Calculated properties

amorphous SiO2 with surface trimethylsilyloxy (2.1 nm⁻²) and OH (2.1 nm⁻²) species, band of the bend of OH bonded to Si (mixed with the Si-O stretch of OH bonded to Si; motion of the slab's own bonds; one mode per cell), cell area 1.5 nm² by r²SCAN+rVV10 (remark: such values missed their lab check in r2SCAN+rVV10; one small patch, and a learned potential made the glass) -> harmonic wavenumber 980 cm-1
C in #227, Ge_C-O_C pair, charge -1, C1 symmetry, local vibrational mode: the only one, mainly a stretch of C-O by RPBE at r²SCAN's lattice -> harmonic wavenumber 1418 cm-1
Ge(100)-2×1 saturated with one SH and one H per dimer (SH groups aligned on one side of the row), band of the bend of GeH bonded to three Ge (2 modes per cell) at the reacting site after the step S-H* + MoO2Cl2 → S-MoO2Cl* + HCl, cell area 1.3 nm² by DFT (PBEsol) (remark: the product may have lower forms) -> harmonic wavenumber (intensity-weighted mean) 525 cm-1
bare β-Si3N4(0001), gain peak (mostly the symmetric C-H stretch of CH3 bonded to N) in the infrared difference spectrum (after less before, reacting groups only, field normal to the surface, 20 cm-1 line width) of the step SiMe3(NMe2) → SiMe3* + NMe2*, 1.5 nm² cell by r²SCAN+rVV10 (remark: such values missed their lab check in r2SCAN+rVV10; the product may have lower forms) -> harmonic wavenumber 2976 cm-1